Simulation summary

ordered Mg0.2Zn0.8O [No. 139], Cu atom occupying a Zn lattice site (site 2 of 2), 1 in 20 by r²SCAN+rVV10 → net spin moment of the cell 1 μB, largest spin moment on one atom 0.662 μB
Rh, (111) film, about 11 Å thick, with Ni for the outermost Rh by GGA-PBEsol → mean distance to the nearest neighbour 2.549 Å, height between the outermost atoms 8.328 Å, distance from a replaced site to the nearest atom of the rest of the film 2.520 Å